Relaxed structures from a DFT study of the reaction Si2H6* → 2 SiH3* on Si-terminated NbSi2(10-12) precovered with 3.9 N(CH3)2 per nm²

They can include metastable forms and reference structures, such as a clean host or a free molecule. Learned potentials proposed many of the starting structures, and made any amorphous part.

A slab (C12H36N6Nb27Si60), relaxed in rev-vdW-DF2 with the first 45 atoms held:
141
Lattice="14.3393 0 0 -4.658 10.7008 0 0 0 25" pbc="T T F"
Si 10.837 1.617 6
Si 6.56 2.243 6.037
Si -0.275 5.184 6
Si 9.787 5.81 6.037
Si 2.952 8.751 6
Si -1.325 9.377 6.037
Si 13.782 0.504 6.487
Si 2.67 4.071 6.487
Si 5.897 7.638 6.487
Nb 8.364 0.541 6.881
Si 4.105 1.081 6.863
Nb 11.592 4.108 6.881
Si 7.332 4.648 6.863
Nb 0.479 7.674 6.881
Si 10.559 8.215 6.863
Nb 0.284 2.986 7.313
Nb 3.511 6.553 7.313
Nb 6.738 10.12 7.313
Nb 1.702 0.082 7.744
Nb 4.929 3.648 7.744
Nb 8.156 7.215 7.744
Si 9.119 3.031 7.763
Si -1.993 6.598 7.763
Si 1.234 10.165 7.763
Si 12.238 1.901 8.138
Si 1.126 5.468 8.138
Si 4.353 9.035 8.138
Si 6.803 2.023 8.588
Si 2.526 2.649 8.626
Si 10.03 5.59 8.588
Si 5.753 6.216 8.626
Si -1.082 9.157 8.588
Si 8.981 9.783 8.626
Si 9.748 0.911 9.076
Si -1.364 4.478 9.076
Si 1.863 8.045 9.076
Nb 4.331 0.947 9.47
Si 0.071 1.487 9.451
Nb 7.558 4.514 9.47
Si 3.298 5.054 9.451
Nb 10.785 8.081 9.47
Si 6.525 8.621 9.451
Nb 10.589 3.393 9.901
Nb -0.523 6.96 9.901
Nb 2.704 10.526 9.901
Nb 12.007 0.5 10.308
Si 5.09 3.428 10.337
Nb 0.896 4.07 10.316
Si 8.306 6.987 10.314
Nb 4.124 7.626 10.286
Si -2.793 10.588 10.319
Si 8.2 2.321 10.694
Si 11.465 5.846 10.727
Si 0.326 9.443 10.7
Si 12.853 3.133 11.175
Si 1.718 6.636 11.172
Si 9.168 9.566 11.243
Si 4.96 10.19 11.153
Si 2.734 2.447 11.251
Si 5.923 5.959 11.279
Si 5.704 1.351 11.709
Si -2.142 8.476 11.721
Si 8.918 4.876 11.761
Nb 0.317 1.4 12.001
Nb 3.52 4.945 12.008
Nb 6.724 8.498 12.032
Si 10.501 1.82 12.15
Si -0.664 5.473 12.24
Si 2.52 9.005 12.167
Nb 3.361 0.224 12.383
Nb 9.784 7.33 12.38
Nb 6.598 3.749 12.484
Nb 7.973 0.835 12.777
Si 12.278 0.056 12.939
Si 1.159 3.883 12.925
Nb 11.192 4.42 12.918
Si 4.293 7.428 12.868
Nb 0.119 7.995 12.862
Si 4.16 2.627 13.229
Si 7.42 6.312 13.177
Si -3.78 9.865 13.27
Si 12.682 2.285 13.453
Si 8.97 3.108 13.468
Si -2.29 6.861 13.562
Si 1.059 10.427 13.581
Si 1.926 6.248 13.766
Si 4.915 9.744 13.779
N 6.913 5.2 14.547
H 4.802 5.512 14.579
N -1.152 7.621 14.822
H 9.158 7.832 14.872
N 12.226 2.997 15.026
H -1.712 9.677 14.97
N 10.098 9.722 14.967
H 10.467 1.795 15.137
H 8.96 5.069 15.169
C 5.634 5.328 15.267
H -0.506 5.668 15.254
H 0.95 1.014 15.358
H -0.194 3.81 15.393
H 6.784 8.29 15.392
H 2.379 3.897 15.5
N 2.332 6.002 15.466
N 5.15 9.59 15.509
C 7.947 5.039 15.595
C 9.661 8.497 15.602
C -1.349 8.858 15.599
H 2.414 8.09 15.717
C 11.198 2.277 15.798
H 5.436 4.383 15.8
C -0.778 6.579 15.789
C 0.584 0.124 15.893
H 8.213 0.2 15.913
C -1.048 3.406 15.949
H 5.679 6.148 16.006
H -0.376 9.163 16.019
H 7.811 4.075 16.114
H 10.483 7.913 16.062
C 6.234 8.88 16.14
C 2.423 4.754 16.19
H 7.853 5.857 16.335
C 2.613 7.166 16.283
H 13.958 0.375 16.376
H 11.672 1.493 16.421
H 0.083 6.909 16.385
H -2.052 8.689 16.434
H 8.928 8.719 16.397
C 4.331 10.333 16.45
H -0.692 2.534 16.526
H 10.667 2.98 16.463
H -1.623 6.369 16.473
H 3.673 7.186 16.605
H 6.949 9.584 16.615
H -1.426 4.153 16.663
H -3.353 10.587 16.701
H 3.371 4.686 16.758
H 1.599 4.652 16.927
H 5.867 8.201 16.936
H 9.597 0.341 17.046
H 1.993 7.181 17.204
H 3.831 9.649 17.164
